## orthorhombic (Pca2_1) Hf$_{0.5}$Zr$_{0.5}$O$_2$(001) ferroelectric capacitor with Hf(0001) electrodes at zero bias, 8 cation planes thick, ordered alloy, hcp Hf strained to fit the film, abrupt single-domain model, polarization counted from cubic fluorite, polarized from bottom to top, with one O moved from the film's outermost layer into the electrode at the top interface, one per 79 Å², neutral cell, planes counted from the interface that the polarization points away from
r2SCAN+rVV10 results
remark: not checked against measurements; the electrode is strained by up to 5.1%
DOS(E$_F$) of cation plane 7: 0.034 per eV per cation
DOS(E$_F$) of cation plane 8: 0.29 per eV per cation

## ferroelectric Pca2_1 Hf$_{0.5}$Zr$_{0.5}$O$_2$(001) film sandwiched between O-terminated IrO$_2$(100) electrodes under short-circuit conditions, 8 cation planes thick, ordered alloy, rutile IrO2 strained to fit the film, abrupt single-domain model, polarization counted from cubic fluorite, with 1/2 O added and 1/2 H added for each outermost cation at its top interface, polarized away from the top interface, planes counted from the interface that the polarization points away from
r2SCAN+rVV10 results
remark: not checked against measurements
DOS(E$_F$) of cation plane 7: 0.0029 per eV per cation
DOS(E$_F$) of cation plane 8: 0.048 per eV per cation